Task: estimate the SG4 result for Y3RuAl3Si2 in P-62m.
Answer: electronic density of states near the Fermi level (within about 0.2 eV) 0.369 states/eV per atom, arithmetic mean of the Voigt and Reuss shear moduli 73.72 GPa, Young's modulus E in the Hill approximation 178.6 GPa, elastic stiffness constant C11 174.3 GPa, elastic stiffness constant C12 41.38 GPa and elastic stiffness constant C13 78.48 GPa

Q: What does optPBE-vdW give for CdYZn4 in No. 191 (lattice parameters set to MgYZn4 values)?
A: The electronic density of states near the Fermi level (within about 0.2 eV) is 0.456 states/eV per atom.

Task: estimate the WC result for AgIBr6 in No. 225.
Answer: electronic density of states near the Fermi level (within about 0.2 eV) 0.408 states/eV per atom

Q: What does SCAN give for ZnLaSn in I4/mmm (remark: doubtful: the average over energy may be far from the value at the Fermi level itself, and can even change the other way)?
A: The electronic density of states near the Fermi level (within about 0.2 eV) is 0.433 states/eV per atom.

Q: What does DFT-LDA give for ordered Hf0.5Ti0.5Al2 in No. 216?
A: The electronic density of states near the Fermi level (within about 0.2 eV) is 0.389 states/eV per atom.

Task: estimate the MS-B86bl result for MgSc2In in No. 47.
Answer: electronic density of states near the Fermi level (within about 0.2 eV) 0.878 states/eV per atom

Q: What does vdW-DF-cx give for Mo4Al3 in No. 139?
A: The electronic density of states near the Fermi level (within about 0.2 eV) is 0.635 states/eV per atom.

Task: estimate the DFT (PBEsol) result for ditantalum silicide (Ta2Si) in No. 164 (-3% biaxial strain in (10-10), no Poisson relaxation).
Answer: electronic density of states near the Fermi level (within about 0.2 eV) 0.412 states/eV per atom, mean Fermi speed 5.561 10⁵ m/s, E_strain 43.21 meV per atom and average in-plane normal stress (+ tensile, − compressive) -14.53 GPa

Task: estimate the DFT (PBEsol) result for YbNi4Cd in No. 216 (-3% biaxial strain in (111), no Poisson relaxation).
Answer: electronic density of states near the Fermi level (within about 0.2 eV) 2.539 states/eV per atom, E_strain 29.15 meV per atom and average in-plane normal stress (+ tensile, − compressive) -12.49 GPa

Q: What does DFT (PBEsol) give for V3PtN in No. 221?
A: The electronic density of states near the Fermi level (within about 0.2 eV) is 0.897 states/eV per atom, the arithmetic mean of the Voigt and Reuss shear moduli is 137.4 GPa, the Young's modulus E in the Hill approximation is 353.0 GPa, the elastic stiffness constant C11 is 483.5 GPa, the elastic stiffness constant C12 is 167.8 GPa and the elastic stiffness constant C44 is 125.3 GPa.

Task: estimate the MGGAC result for RuAl in I41/amd (on the lattice of RuPt).
Answer: electronic density of states near the Fermi level (within about 0.2 eV) 1.082 states/eV per atom and mean Fermi speed 2.815 10⁵ m/s

Q: What does SCAN give for Cu2NiO2 in No. 164?
A: The electronic density of states near the Fermi level (within about 0.2 eV) is 0.430 states/eV per atom, the spin polarisation in the vicinity of the Fermi level is 67.23 % and the maximum site-projected spin moment is 1.433 μB.

Q: What does hybrid DFT (HSE06) give for B20 manganese monosilicide?
A: The electronic density of states near the Fermi level (within about 0.2 eV) is 0.323 states/eV per atom, the spin polarisation in the vicinity of the Fermi level is -24.66 % and the maximum site-projected spin moment is 3.018 μB.
In the lab, it shows an ordered moment of 0.4 μB (B20, for Mn, approximate, low-temperature helical phase).

Task: estimate the rev-vdW-DF2 result for LaPt4Al3 in No. 166 (+2.25% biaxial strain in (11-20), no Poisson relaxation).
Answer: electronic density of states near the Fermi level (within about 0.2 eV) 0.280 states/eV per atom

Task: estimate the PBEsol+SOC result for Nb2In in No. 139.
Answer: electronic density of states near the Fermi level (within about 0.2 eV) 0.903 states/eV per atom and mean Fermi speed 3.220 10⁵ m/s

Task: estimate the optB88-vdW result for Si5C3Ge2 in I-4m2 (+1.6% biaxial strain in the (001) plane).
Answer: electronic density of states near the Fermi level (within about 0.2 eV) 0.155 states/eV per atom

Task: estimate the HSEsol result for AgCuBi in No. 107.
Answer: electronic density of states near the Fermi level (within about 0.2 eV) 0.248 states/eV per atom and mean Fermi speed 12.55 10⁵ m/s

Q: What does DFT (PBEsol) give for RuCoPbO6 in P312 (at 6 GPa)?
A: The electronic density of states near the Fermi level (within about 0.2 eV) is 0.446 states/eV per atom, the spin polarisation in the vicinity of the Fermi level is 29.36 % and the maximum site-projected spin moment is 0.529 μB.

Q: What does TM give for LuGeTe in No. 129 (lattice parameters set to ScGeTe values)?
A: The electronic density of states near the Fermi level (within about 0.2 eV) is 0.439 states/eV per atom.

Task: estimate the DFT (r2SCAN) result for AuGeAs2 in No. 12 (+3% biaxial strain in (100), no Poisson relaxation).
Answer: electronic density of states near the Fermi level (within about 0.2 eV) 0.306 states/eV per atom, mean Fermi speed 9.037 10⁵ m/s, E_strain 16.73 meV per atom and average in-plane normal stress (+ tensile, − compressive) 4.097 GPa

Q: What does DFT-LDA give for Ni3Co2Cu in No. 164?
A: The electronic density of states near the Fermi level (within about 0.2 eV) is 1.780 states/eV per atom, the spin polarisation in the vicinity of the Fermi level is -82.37 % and the maximum site-projected spin moment is 1.669 μB.

Task: estimate the BEEF-vdW result for SrCa3Cu in No. 221 (lattice parameters set to SrCa3Pt values) (remark: doubtful).
Answer: electronic density of states near the Fermi level (within about 0.2 eV) 1.171 states/eV per atom

Q: What does vdW-DF-cx give for Ti4C3N in No. 123?
A: The electronic density of states near the Fermi level (within about 0.2 eV) is 0.245 states/eV per atom.

Q: What does DFT (r2SCAN) give for HfAgSn in No. 186?
A: The electronic density of states near the Fermi level (within about 0.2 eV) is 0.278 states/eV per atom, the intraband plasma frequency ω_p (isotropic average) is 3.247 eV, the ω_p (basal plane) is 2.181 eV, the ⟨ρλ⟩ (orientational average) is 27.07 10⁻¹⁶ Ω m², the basal-plane ρλ is 57.07 10⁻¹⁶ Ω m² and the ρλ along the c-axis is 13.19 10⁻¹⁶ Ω m².

Q: What does hybrid DFT (HSE06) give for BaAu2Ga2 in I4/mmm (+1.5% uniaxial strain along [001])?
A: The electronic density of states near the Fermi level (within about 0.2 eV) is 0.467 states/eV per atom, the E_strain is 0.534 meV per atom and the uniaxial stress (tension positive) is 0.513 GPa.

Q: What does SCAN+rVV10 give for RhCu3 in No. 47 (lattice parameters set to AuCu3 values) (remark: doubtful: the cells may be in different spin or electronic states, so their differences needn't come from the stated change)?
A: The electronic density of states near the Fermi level (within about 0.2 eV) is 0.714 states/eV per atom and the mean Fermi speed is 3.783 10⁵ m/s.

Task: estimate the HSE12s result for WNb in No. 227.
Answer: electronic density of states near the Fermi level (within about 0.2 eV) 0.676 states/eV per atom and mean Fermi speed 7.031 10⁵ m/s

Task: estimate the r2SCAN+D3(BJ)+SOC result for ScZr2HgN in P4/mmm.
Answer: electronic density of states near the Fermi level (within about 0.2 eV) 0.552 states/eV per atom

Q: What does LAK give for HfTi2O in No. 65?
A: The electronic density of states near the Fermi level (within about 0.2 eV) is 0.469 states/eV per atom and the mean Fermi speed is 3.678 10⁵ m/s.

Task: estimate the DFT (PBEsol) result for ZrTiAs in I4/mmm (at 15 GPa).
Answer: electronic density of states near the Fermi level (within about 0.2 eV) 0.522 states/eV per atom

Task: estimate the BLYP result for ordered InP0.2Sb0.8 in No. 160 (+3% biaxial strain in (0001), no Poisson relaxation).
Answer: electronic density of states near the Fermi level (within about 0.2 eV) 0.098 states/eV per atom, E_strain 14.86 meV per atom and average in-plane normal stress (+ tensile, − compressive) 1.968 GPa

Q: What does DFT (PBEsol) give for alpha-bismuth (-1.6% isotropic strain within the (11-20) plane)?
A: The electronic density of states near the Fermi level (within about 0.2 eV) is 0.094 states/eV per atom, the E_strain is 3.977 meV per atom and the average in-plane normal stress (+ tensile, − compressive) is -1.232 GPa.